Simulation summary

Calculations on AgCuAl2 in P3m1 with MACE-MPA-0 (machine-learned potential) yield a minimum optical phonon frequency ω_min at the Γ point (imaginary modes negative) of 70.47 cm⁻¹. Calculations on Hf₃Si₃N₈ in R3 with SevenNet-l3i5 (machine-learned potential) yield a minimum optical phonon frequency ω_min at the Γ point (imaginary modes negative) of 81.51 cm⁻¹. Calculations on AlN in P6₃/mmc with PET-MAD-S 1.6 (machine-learned potential) yield a minimum optical phonon frequency ω_min at the Γ point (imaginary modes negative) of 202.0 cm⁻¹. Calculations on Ga₂PSb in R3̄m with PET-OMat-S (machine-learned potential) yield a minimum optical phonon frequency ω_min at the Γ point (imaginary modes negative) of 57.68 cm⁻¹.